Computed values

Formula  Symmetry  System  Theory  Remark  Result
In-Ga-O in the amorphous phase (In:Ga at. ratio 3:1)  -  O atom (bonded to 3 In and 1 Ga; 3.33 Å from the defect) at an O vacancy (charge +2; the missing O was bonded to 3 In and 1 Ga; nearest metals Ga at 1.9 Å, In at 2.3 Å, In at 2.5 Å, In at 2.5 Å and In at 3.4 Å)  HSE06 on r2SCAN geometries  such values missed their lab check; a learned potential made the glass; includes a lasting rearrangement of the glass  C_Q (e²qQ/h) of ¹⁷O 2.57 MHz
diamond-cubic Ge  Fd-3m  S on Ge's site next to interstitial O, at the measured lattice, charge +2, atom: Ge with 1 O at 1.76 Å, 2 Ge at 2.44 Å and 1 S at 2.45 Å, 1.8 Å from the defect  r2SCAN ΔSCF  such values missed their lab check; one k-point can split like atoms by about 0.3 eV  Ge 2p BE shift due to initial-state effects, relative to the perfect lattice 1.06 eV
the reaction H2O* + O* → 2 OH* on Al-terminated θ-CuAl2(001)  -  -  rev-vdW-DF2  this method missed its lab check  barrier height from the separately adsorbed reactants 0.02 eV
single Ir adatom at an Mn-substituted B-type step of Ir(111), with every second edge atom replaced by Mn  -  -  RPBE  the same calculation in r2SCAN+rVV10 missed its lab check on barriers; the adatom is metastable, as it's lower once it enters or rearranges the surface; the added element's arrangement is assumed  hopping activation energy on the upper side of the step, on the terrace 0.359 eV; Ed for hopping along the lower side of the step edge 0.714 eV; downhill hopping barrier across the step, from the upper edge 0.838 eV; additional step-edge barrier for hopping down, taken as descent saddle energy minus terrace saddle energy 0.170 eV; descent saddle-point energy for the exchange mechanism, relative to the upper-edge adsorption site 0.266 eV; Ehrlich-Schwoebel (ES) barrier, exchange mechanism, as descent saddle minus terrace saddle -0.402 eV
α-gallium(III) oxide  -  substitutional arsenic impurity at the gallium site, charge state +2, free-carrier scattering neglected, defect concentration 1 × 10²⁰ cm⁻³, directionally averaged  HSE06 (partly with r2SCAN force constants) + T-matrix and Boltzmann transport  the same calculation in r2SCAN missed its lab check on dopants that give free carriers; the defect's scattering is probably a little low  phonon thermal conductivity at 200 K 22.5 W/m·K; phonon thermal conductivity at 400 K 10.1 W/m·K; phonon thermal conductivity at 600 K 6.72 W/m·K
a shorted capacitor of wurtzite Al0.67Sc0.33N (0001) between Ta-ended TaC(111) electrodes  -  8 cation planes thick, ordered alloy with zigzag chains of the rarer cation, rock-salt TaC strained to fit the film, abrupt single-domain model  PBEsol on r2SCAN+rVV10 geometries  not checked against measurements; carriers spilled into the film in r2SCAN+rVV10, so barriers and fields reflect a pinned band edge, not the interface  E⊥ in the film (normal to the film plane, negative if opposing P) -6.5 MV/cm
the gas-phase ion-pair formation e⁻ + TeMe(vinyl) → Te(vinyl)⁻ + CH3⁺ + e⁻  -  -  B2GP-PLYP-D3(BJ)//ωB97X-D3(BJ)  not checked against measurements  thermodynamic threshold (T = 0 K) 10.05 eV
InP (indium phosphide)  -  substitutional yttrium impurity at the indium site, neutral, defect concentration 1 × 10²⁰ cm⁻³  HSE06 (partly with r2SCAN force constants) + T-matrix and Boltzmann transport  the same calculation in r2SCAN missed its lab check  mean phonon-defect scattering rate at 0.5 THz (mass perturbation only) 0.0023 ns⁻¹; mean phonon-defect scattering rate at 1 THz (mass perturbation only) 0.049 ns⁻¹; mean phonon-defect scattering rate at 1.5 THz (mass perturbation only) 0.43 ns⁻¹; mean phonon-defect scattering rate at 2 THz (mass perturbation only) 3.4 ns⁻¹; mean phonon-defect scattering rate at 3 THz (mass perturbation only) 13 ns⁻¹
amorphous Si3N4 with 4.3 NH2 and 4.3 NH per nm²  -  tetrakis(dimethylamido)hafnium adsorbed on a full inhibitor layer of butyltrihydroxysilane (bound by Si(nBu)(OH)3 + NH2* → SiC4H11O3* + NH3; 3.4 per nm²), 1.16 nm² cell  transition-state theory on rev-vdW-DF2//r2SCAN+rVV10  not checked against measurements; one patch of a glass that a learned potential made; the slab has a lower form; with estimated vibrations  log10(k_des/s⁻¹) for molecular desorption at 150 °C 12.5
InAl7N8  Cm, #8  substitutional boron impurity at the nitrogen site, alloy with ordered site occupancy, 2a crystallographic site with 4 adjacent aluminum atoms, 1.94 Å away on average  DD-RSH-CAM  -  dNN(B–Al) at q = -1 2.04 angstrom; distance of the B atom from the lattice site, charge -1 0.03 angstrom; dNN(B–Al) at q = -2 2.00 angstrom; distance of the B atom from the lattice site, charge -2 0.06 angstrom
isolated neutral Ca–Rh atom pair  -  lowest unrestricted SCF solution located  scalar-relativistic r2SCAN  -  total spin squared ⟨S²⟩ at an interatomic distance of 0.25 Å 0.77; total spin squared ⟨S²⟩ at an interatomic distance of 0.3 Å 0.75; total spin squared ⟨S²⟩ at an interatomic distance of 0.35 Å 3.76; total spin squared ⟨S²⟩ at an interatomic distance of 0.4 Å 3.76; total spin squared ⟨S²⟩ at an interatomic distance of 0.45 Å 0.75; total spin squared ⟨S²⟩ at an interatomic distance of 0.5 Å 0.75
Si3N4 on the polar faces of Al0.25Ga0.75N  -  Al atom (bonded to 3 N at 1.84 Å; 0.0 Å from the defect's centre; 1.2 Å into the Al0.25Ga0.75N from the interface at the metal face (0001) of Al0.25Ga0.75N) at an Al dangling bond (backed by three N) (charge +1; 1.2 Å into the Al0.25Ga0.75N from the interface at the metal face (0001) of Al0.25Ga0.75N) in a stack  HSE06  one small model of the interface  IAO-derived net atomic charge q(Al) in the ground state 1.14 e
gas-phase reaction RuO4 + Si(OH)(NH2)3 → RuO3(OSi(NH2)3)(OH)  -  second reactant: a molecular model of a silanol on nitride; surface modeled: silicon nitride  r2SCAN-D4//ωB97X-D3(BJ)  not checked against measurements  activation enthalpy at 298 K relative to the separated reactants on the singlet surface 90.5 kJ mol⁻¹
Co (cobalt)  Fm-3m, #225  N at a vacancy trap site, ferromagnetic, N coordinated by 5 Co, including the vacancy formation energy, referenced to NH3 with H2 released  RPBE  not checked against measurements  dissolution energy neglecting zero-point vibrations 2.82 eV; solution energy E_sol including zero-point energy 2.41 eV
solid Ga2(dmae)2Cl4  -  molecular solid, P21/c, 2 f.u. per primitive cell  r2SCAN-D4//rev-vdW-DF2  the same calculation in rev-vdW-DF2 missed its lab check on differences between like compounds; melting and decomposition are ignored; this method overstates metal-organics' vapor pressures, on average over tenfold  log10(p_vap/Pa) at 25 °C -6.8; log10(p_vap/Pa) at 175 °C 1.0; log10(p_vap/Pa) at 225 °C 2.5; log10(p_vap/Pa) at 275 °C 3.7; T_sub at a vapor pressure of 1 Torr 485 K
Sb_6 cluster on α-cristobalite SiO2(101) with 4.9 single silanols per nm²  -  unreacted on the surface  HSE06+D3(BJ)//r2SCAN+rVV10  the same calculation in r2SCAN+rVV10 missed its lab check; the flat form isn't level  energy of the heaped or upright form less the flat-lying form -2.06 eV
cubic titanium carbide  -  substitutional platinum impurity at the titanium site  PBEsol  not checked against measurements  change in defect formation energy at -1.5% volumetric strain under hydrostatic deformation 30 meV; change in defect formation energy at +1.5% volumetric strain under hydrostatic deformation -27 meV; strain-induced change in formation energy, (001) biaxial strain of -2% 77 meV; strain-induced change in formation energy, (001) biaxial strain of +2% -42 meV; change in defect formation energy at -1% strain under uniaxial stress along [100] 14 meV; change in defect formation energy at +1% strain under uniaxial stress along [100] -10 meV
sublimation 1/2 Mo2(iPr-amd)2(OAc)2(s) → MoC10H20N2O2(g)  -  crystal of discrete molecules packed in P-1, 1 f.u. in the primitive cell  PBE0-D4//rev-vdW-DF2  the same calculation in rev-vdW-DF2 missed its lab check on differences between like compounds  E_sub (no ZPE or thermal corrections) 302.5 kJ mol⁻¹; enthalpy of sublimation at 298 K, estimated as the static sublimation energy minus 2RT 297.5 kJ mol⁻¹
amorphous Ga-Zn oxide (Ga:Zn = 5:1)  -  O atom (bonded to 3 Ga; 3.16 Å from the defect) at interstitial H (charge -1; as H on metal; nearest metals Ga at 1.7 Å, Ga at 2.0 Å, Ga at 2.5 Å, Zn at 2.9 Å and Ga at 3.1 Å)  r2SCAN  not checked against measurements; a learned potential made the glass; usually not the lowest form at this charge; without the cell's charged background, about 0.2 eV higher per unit of positive charge; with the core hole its sign may differ  ΔEB(O 1s, initial state) with respect to the pristine-film O average 0.04 eV; initial-state O 1s core-level binding energy shift relative to the same atom in the defect-free structure -0.09 eV
Si (silicon)  -  zinc-nitrogen pair (Zn_Si–N_Si), charge 0, spin 1/2, about Cs symmetry, nucleus: Si with 4 Si at 2.36 to 2.37 Å, 3.85 Å from the atom with the most spin, mean of 2 alike  PBEsol on HSE06 geometries  the isotropic part lacks core polarization  isotropic hyperfine constant a(²⁹Si) -5.10 MHz; ²⁹Si dipolar hyperfine coupling T (A∥ = a_iso + 2T) -2.39 MHz
gas-phase electron-impact dissociative ionization e + AlCl2(NC4H8) → AlCl2⁺ + NC4H8 + 2e  -  ligand: pyrrolidino  B2GP-PLYP-D3(BJ)//ωB97X-D3(BJ)  not checked against measurements  thermodynamic threshold (T = 0 K) 11.80 eV
gas-phase dissociation Zr(NEtMe) → Zr + NEtMe  -  -  ωB97M-V//ωB97X-D3(BJ)  not checked against measurements; a ground state's spin is unsure; an atom's spin-orbit lowering may be too small  ΔE_diss(0 K) 3.38 eV
gaseous AlMe(vinyl)  -  name: methyl(vinyl)aluminium  ωB97M-V//ωB97X-D3(BJ)  not checked against measurements  vertical ionisation energy (VIE) 6.92 eV; adiabatic ionization potential 6.05 eV; EA (vertical) 0.66 eV; adiabatic electron affinity 1.07 eV; anion VDE 1.32 eV
H interstitial in 2:1:3 (In:Ga:Zn) amorphous In-Ga-Zn oxide  -  averaged over samples  HISS + transition-state theory with r2SCAN prefactors  a learned potential made the glass; the activation energy is too high, to judge by measurements  log10 of the defect diffusion coefficient in cm²/s for charge state +1 at 100 °C -19.9; log10 of the defect diffusion coefficient in cm²/s for charge state +1 at 200 °C -15.9; log10 of the defect diffusion coefficient in cm²/s for charge state +1 at 300 °C -13.3; log10 of the defect diffusion coefficient in cm²/s for charge state +1 at 400 °C -11.5
zinc-blende GeSi  -  substitutional beryllium impurity at the germanium site, ordered cell, defect charge -2  HSE06  from a small supercell, whose images affect the defect strongly  isotropic on-site force constant of Be 10.0 eV/Å²
SrTiO3 perovskite (1 Al replacing Ti, 1 H interstitial, 4-f.u. cell)  -  lowest-energy config. found, stress = 0, SG P1, pseudocubic a ≤ b ≤ c  PBEsol  not checked against measurements; the cell is polar, so this may be a frozen ferroelectric's response; omits the quantum motion that keeps real SrTiO3 non-polar; includes local shifts around the defects  ionic polarization calculated from formal charges 15.3 μC cm⁻²
H_i near the interface of Al0.25Ga0.75N grown pseudomorphically on GaN(0001)  -  2.5 Å into the Al0.25Ga0.75N from interface 1, the Ga face, (0001), of GaN against Al0.25Ga0.75N, bonded to 1 Ga + 1 N at charge +1, bonded to 1 Al + 2 Ga at charge -1  HISS  one site in one model; a metastable level in HSE06; the same calculation in HSE06 missed its lab check  ε(0/-1) − E_VBM, GaN 2.34 eV
a free-standing (001) film of 6 cation layers cut from tetragonal (P42/nmc) Hf0.5Zr0.5O2  -  indexed on a 3.6 × 3.6 × 5.2 Å cell, Hf and Zr in alternate planes, with 2 × (O replaced by 2 F) on each face per 26 Å² cell  LDA on r2SCAN+rVV10 geometries  not checked against measurements; the film left that phase as it relaxed, and what it became depends on the search  area-normalized excess energy ΔE/2A (average of both faces, relative to the crystal and free HF and H2O at 0 K) -1.426 J/m²; relative energy (references: monoclinic P21/c bulk, free HF and free H2O, 0 K) -295.6 meV per cation; formation energy of the F-substituted slab from the clean slab and HF with loss of H2O, per O replaced by 2 F (negative if favourable) -2.503 eV; magnitude of the vacuum potential step across the slab 0.01 eV
alpha-aluminum oxide  -  gallium-carbon pair (Ga_Al–C_O), defect charge of -2  r2SCAN  -  Bader charge on a single O atom at 3.7 Å from the defect centre -1.65 e; Bader charge on a single O atom at 3.9 Å from the defect centre -1.66 e; Bader charge on a single Al atom at 4.2 Å from the defect centre 2.53 e
loss of one Cl atom from adsorbed RuCl(CO) to the Ru(0001) surface, leaving Ru(CO)* and Cl*  -  -  RPBE//rev-vdW-DF2  -  forward activation barrier from the adsorbed reactant 0.41 eV
Si-O bond breaking by H2O, with assistance from NH3, in the water-solvated Si(OSiH3)2(OH)-OSiH3 cluster model of SiO2  -  3 additional explicit H₂O, etchant at 1 mol L⁻¹, associative reaction path  ωB97M-V/SMD//B3LYP-D4  this method missed its lab check  ΔE_elec of the reactant complex vs. separated reactants -53.6 kJ mol⁻¹; ΔE_elec of TS1 (Si–O formation, H transfer) vs. separated reactants -14.9 kJ mol⁻¹; electronic energy of the intermediate adduct with respect to the isolated reactants -54.4 kJ mol⁻¹; electronic energy of TS2 (Si-O bond cleavage) relative to the separated reactants -19.8 kJ mol⁻¹; ΔEel(separated reactants → product complex) -53.6 kJ mol⁻¹
the gas-phase reaction InCl2(NMe2) → InCl2 + NMe2  -  -  ωB97M(2)//PBE0-D3(BJ)  not checked against measurements  DH_298 (bond dissociation enthalpy) 241.1 kJ mol⁻¹